Simulation summary

Q: What does r2SCAN give for ReGa4 [Im-3m, cubic]?
A: The mean Bader basin volume (Re) is 20.8 Å³ and the mean Bader basin volume (Ga) is 18.6 Å³.

Q: What does r2SCAN give for yttrium borate [Ama2, orthorhombic]?
A: The mean Bader basin volume (Y) is 12.5 Å³, the mean Bader basin volume (B) is 1.6 Å³ and the mean Bader basin volume (O) is 15.0 Å³.

Task: estimate the r2SCAN result for Y4CuZn3 [P4/mmm, tetragonal].
Answer: mean Bader basin volume (Y) 17.4 Å³, mean Bader basin volume (Cu) 26.1 Å³ and mean Bader basin volume (Zn) 27.3 Å³

Task: estimate the r2SCAN result for YPd14Bi [P4/mmm, tetragonal].
Answer: mean Bader basin volume (Y) 12.8 Å³, mean Bader basin volume (Pd) 16.1 Å³ and mean Bader basin volume (Bi) 18.1 Å³

Task: estimate the r²SCAN+U result for SrMn2(P2O7)2 [P-1, triclinic].
Answer: mean Bader basin volume (Sr) 17.6 Å³, mean Bader basin volume (Mn) 7.8 Å³, mean Bader basin volume (P) 2.8 Å³ and mean Bader basin volume (O) 15.2 Å³

Task: estimate the r2SCAN result for Ca2Mn2Si2C [C2/m, monoclinic].
Answer: mean Bader basin volume (Ca) 13.3 Å³, mean Bader basin volume (Mn) 14.0 Å³, mean Bader basin volume (Si) 24.5 Å³ and mean Bader basin volume (C) 16.5 Å³

Q: What does r2SCAN give for WNi2Ir [Pmmn]?
A: The mean Bader basin volume (W) is 12.9 Å³, the mean Bader basin volume (Ni) is 10.5 Å³ and the mean Bader basin volume (Ir) is 16.6 Å³.

Task: estimate the r2SCAN result for Cu6Fe2SnS8 [P-4m2, tetragonal].
Answer: mean Bader basin volume (Cu) 13.4 Å³, mean Bader basin volume (Fe) 11.1 Å³, mean Bader basin volume (Sn) 18.1 Å³ and mean Bader basin volume (S) 23.0 Å³

Q: What does r2SCAN give for Am4NiCu3 [Pm, monoclinic]?
A: The mean Bader basin volume (Am) is 25.1 Å³, the mean Bader basin volume (Ni) is 19.8 Å³ and the mean Bader basin volume (Cu) is 19.8 Å³.

Q: What does r2SCAN give for NbPd4Cu [C2/m, monoclinic]?
A: The mean Bader basin volume (Nb) is 12.6 Å³, the mean Bader basin volume (Pd) is 16.1 Å³ and the mean Bader basin volume (Cu) is 11.7 Å³.

Q: What does r2SCAN give for Pd5Pt4Zn [Pmmm, orthorhombic]?
A: The mean Bader basin volume (Pd) is 14.4 Å³, the mean Bader basin volume (Pt) is 16.4 Å³ and the mean Bader basin volume (Zn) is 11.2 Å³.

Task: estimate the r2SCAN result for SrIn2Al2 [I4/mmm, tetragonal].
Answer: mean Bader basin volume (Sr) 21.2 Å³, mean Bader basin volume (In) 30.9 Å³ and mean Bader basin volume (Al) 22.1 Å³

Q: What does r2SCAN give for MnPd14Sb [P4/mmm, tetragonal]?
A: The mean Bader basin volume (Mn) is 10.9 Å³, the mean Bader basin volume (Pd) is 15.4 Å³ and the mean Bader basin volume (Sb) is 16.0 Å³.

Q: What does r2SCAN give for Y6Ru5Ag [Immm, orthorhombic]?
A: The mean Bader basin volume (Y) is 14.7 Å³, the mean Bader basin volume (Ru) is 25.8 Å³ and the mean Bader basin volume (Ag) is 24.4 Å³.

Q: What does r2SCAN give for NbSbO4 [Pna2_1, orthorhombic]?
A: The mean Bader basin volume (Nb) is 9.2 Å³, the mean Bader basin volume (Sb) is 18.8 Å³ and the mean Bader basin volume (O) is 13.5 Å³.

Task: estimate the r²SCAN+rVV10 result for K3GaS3 [P21/c].
Answer: mean Bader basin volume (K) 21.9 Å³, mean Bader basin volume (Ga) 12.4 Å³ and mean Bader basin volume (S) 37.1 Å³